Simulation summary

According to PBE, Cu<sub>2</sub>CdZnO<sub>4</sub> (space group Pm) has a ρ of 5.839 g cm⁻³, a mean nearest-neighbor separation of 2.006 Å, a cell length a of 5.434 Å, a b-axis length of 3.309 Å, a c lattice constant of 5.834 Å and a lattice angle β of the conventional cell of 90.62 °.

According to PBE, BaCd<sub>2</sub>CSe (space group P3m1) (remark: without LO-TO splitting) has a highest-frequency Γ mode without LO–TO splitting of 390 cm^-1.

According to PBE+D3(BJ), VTaSe4 (space group P-6m2) (spins alternating (10-10) planes) has a ρ of 7.478 g cm⁻³ and a mean nearest-neighbor separation of 2.536 Å.

At the rev-vdW-DF2 level, NiPS<sub>3</sub> (space group C2/m) shows a ⟨d⟩ from the Ni site to its 6 NNs of 2.418 Å.